{"formula": "Heusler HfPd2Al", "sg": "Fm-3m", "xc": "DFT-HSE06", "density of states within about 0.4 eV of the Fermi level [states/eV per atom]": 0.424}
{"formula": "Ti6Nb2VZn3", "sg": "Cmmm, #65", "case": "(001) in-plane biaxial strain of +1.2%", "xc": "HISS", "density of states within about 0.4 eV of the Fermi level [states/eV per atom]": 0.831, "energy relative to the unstrained cell [meV/atom]": 2.155, "mean in-plane stress, positive in tension [GPa]": 1.690}
{"formula": "ordered Ag5Si0.5Ge0.5", "sg": "Imm2, #44", "xc": "DFT-r2SCAN", "density of states within about 0.4 eV of the Fermi level [states/eV per atom]": 0.319, "highest zone-centre vibration of the computed cell [cm⁻¹]": 177.8, "energy of mixing from Ag5Si and Ag5Ge in the P-62m structure [meV/atom]": 0.601}
{"formula": "CaRh3SnGe", "sg": "P-6m2, #187", "xc": "DFT-PBEsol", "remark": "doubtful", "density of states within about 0.4 eV of the Fermi level [states/eV per atom]": 0.512}
{"formula": "Ta2Al3Sn", "sg": "Fmmm, #69", "xc": "DFT-PBEsol", "density of states within about 0.4 eV of the Fermi level [states/eV per atom]": 0.418, "highest zone-centre vibration of the computed cell [cm⁻¹]": 364.8}
{"formula": "Ca4Ir2PdPtZn2", "sg": "Cm, #8", "xc": "LAK", "density of states within about 0.4 eV of the Fermi level [states/eV per atom]": 0.341}
{"formula": "Ba10CaLa", "sg": "I4/mmm, #139", "case": "+2% biaxial (100) strain at constant perpendicular cell length", "xc": "DFT-PBEsol", "density of states within about 0.4 eV of the Fermi level [states/eV per atom]": 1.560, "energy relative to the unstrained cell [meV/atom]": 3.550, "mean in-plane stress, positive in tension [GPa]": 0.498}
{"formula": "Rh10SnPb", "sg": "C2/m, #12", "xc": "DFT-HSE06", "density of states within about 0.4 eV of the Fermi level [states/eV per atom]": 0.781, "highest zone-centre vibration of the computed cell [cm⁻¹]": 223.9, "energy of mixing from Rh5Sn and Rh5Pb in the Cmmm structure [meV/atom]": 1.920}
{"formula": "HfVO4", "sg": "I41md, #109", "xc": "DFT-r2SCAN", "density of states within about 0.4 eV of the Fermi level [states/eV per atom]": 0.244, "spin polarisation near the Fermi level [%]": 99.95, "highest zone-centre vibration of the computed cell [cm⁻¹]": 809.3, "largest spin moment on one atom [μB]": 0.900}
{"formula": "Cu3Rh", "sg": "Immm, #71", "xc": "optB86b-vdW", "density of states within about 0.4 eV of the Fermi level [states/eV per atom]": 0.847}
{"formula": "Sc2ZrTiAg8", "sg": "I4/mmm", "xc": "DFT (LDA)", "density of states within about 0.4 eV of the Fermi level [states/eV per atom]": 0.540, "spin polarisation near the Fermi level [%]": 5.53, "largest spin moment on one atom [μB]": 0.387}
{"formula": "V4ReCu3As4", "sg": "I4mm, #107", "xc": "DFT-PBEsol", "density of states within about 0.4 eV of the Fermi level [states/eV per atom]": 0.551, "shear modulus (Hill average) [GPa]": 31.64, "Young's modulus (Hill average) [GPa]": 88.97, "highest zone-centre vibration of the computed cell [cm⁻¹]": 328.1, "Poisson's ratio (Hill average)": 0.406, "longitudinal speed of sound in a polycrystal [km/s]": 4.812}
{"formula": "Ru4Al3Sn", "sg": "Im-3m, #229", "xc": "DFT-r2SCAN", "density of states within about 0.4 eV of the Fermi level [states/eV per atom]": 0.663, "shear modulus (Hill average) [GPa]": 115.2, "Young's modulus (Hill average) [GPa]": 294.3, "highest zone-centre vibration of the computed cell [cm⁻¹]": 326.1, "energy of mixing from RuAl and RuSn in the Pm-3m structure [meV/atom]": 5.053, "Poisson's ratio (Hill average)": 0.277}
{"formula": "BaPtSbGe2", "sg": "Fmm2, #42", "xc": "DFT-HSE06", "density of states within about 0.4 eV of the Fermi level [states/eV per atom]": 0.223}
{"formula": "MnNi2SnN", "sg": "P4/mmm, #123", "xc": "PBEsol+SOC", "density of states within about 0.4 eV of the Fermi level [states/eV per atom]": 0.573, "largest spin moment on one atom [μB]": 2.484, "largest orbital moment on one atom, in size [μB]": 0.020}
{"formula": "Y2AgF8", "sg": "C2/m", "case": "on the lattice of La2AgF8", "xc": "r²SCAN+rVV10", "density of states within about 0.4 eV of the Fermi level [states/eV per atom]": 0.224}